AM05 run on (110) thortveitite-type Sc2Si2O7 surface, 10.1 Å thin film finished: IP = 7.07 eV
hybrid DFT (HSE06) run on YScInN3 (I4mm), (110) surface, 9.5 Å film finished: calculated min. direct gap = 1.622 eV
DFT (LDA) run on RuCoAl2 (P21), (001) surface, 4.7 Å film finished: calculated band gap = 0.00 eV
DFT (LDA) run on SiC (P3m1), P incorporated on the C sublattice (site 1 of 5), substitution level 1/20 (remark: doubtful) finished: net μ_spin per cell = 0.000 μB, max. atomic spin moment ms = 0.000 μB